First-principles data

trigonal TaWNb2C4 in P3m1, No. 156 was studied in PBEsol, where its resistivity at 300 K equals 43.3 μΩ cm.